SbPOCl8 (space group Pnma), at 1 GPa | HSE06+D3(BJ) (remark: without LO-TO splitting) | ω_max(Γ): 1174 cm^-1
BaNiBi2 (space group #63) | PET-OMat-S (machine-learned potential) | ΔEf: -0.44 eV per atom